First-principles data

[WC] LaFeO3 (space group R-3c), ↑↑↓↓ spin order: magnetic moment = 0.00 μ_B/atom; vs measured: LaFeO3 (orthorhombic perovskite, Pnma): saturation moment per atom 0.0088 μB (single crystal, in a saturating field, weak ferromagnetic moment of canted antiferromagnet)
[DFT-PBEsol] Be2HgZn2Se5 (space group R3m), +1.5% [11-20] uniaxial strain: electron effective mass m* = 0.11 m_0
[RPA@r²SCAN] Nb2CoAl3 (space group R-3m): E_form = -0.43 eV per atom
[HSEsol] KCoAu3C6N6 (space group P312) (remark: doubtful: the run may have ended in a false, metastable or unconverged electronic or spin state): magnetic moment = 0.06 μ_B/atom
[DFT-r2SCAN] tetragonal LaVO4 (space group I41/amd), biaxially strained by +2.25% in the (001) plane, cell otherwise fixed: calculated smallest valence-to-conduction band gap at the same k-point = 3.426 eV
[DFT-r2SCAN] Pb2Hf2ZrO8 (space group C2/m): calculated E_gap = 3.75 eV
[WC] TiCo (space group Pm-3m) (remark: doubtful: the cell isn't fully relaxed): near-Fermi-level density of states (DOS, window half-width ≈ 0.2 eV) = 1.378 states/eV per atom, mean magnitude of the group velocity on the Fermi surface = 3.219 10⁵ m/s, largest on-site spin moment = 0.000 μB
[DFT-PBEsol] LiMgPtBi (space group F-43m): bulk modulus B = 82 GPa